Calculated properties

Cu on Ga's site with added H near the interface of amorphous SiO2 on amorphous InGaZnO4, 2.8 Å into the amorphous InGaZnO4 from interface 1 by HSE06 (remark: one site in one model; a broken-symmetry spin state; not checked against measurements) → H binding energy with EF at the valence band edge of a-InGaZnO4 (free-atom reference, positive = bound) 5.15 eV
N on C's site with added H near the interface of SiO2 on the polar faces of 4H-SiC, 3.9 Å into the 4H-SiC from interface 1, the Si face, (0001), of 4H-SiC against SiO2 by HISS (remark: one site in one model; the passivant doesn't stay bonded at the defect; not checked against measurements) → E_bind of H (isolated-atom reference, positive = stable against loss of the atom), same charge 0 with and without the atom 2.37 eV, H removal energy referenced to the free atom at EF = (Ec + Ev)/2 of 4H-SiC (positive if bound) 0.48 eV, H binding energy Eb (free-atom reference, positive if bound, EF at the 4H-SiC CBM) 2.19 eV